chalcopyrite MgSiN2, neutral vacant N site (Va_{N}), 32 atoms per supercell, pure elements as reference | PBE+D4 (remark: doubtful: it includes the strain energy of another functional's geometry) | formation energy: 5.54 eV
Na2ZnS2 (Ibam), neutral vacant Zn site (Va_{Zn}), supercell size: 30 atoms | r²SCAN (remark: doubtful: the moment doesn't fit the electron count, so bands are partly filled on this k-mesh) | net spin moment of the cell: 1.875 μB | largest spin moment on one atom: 0.215 μB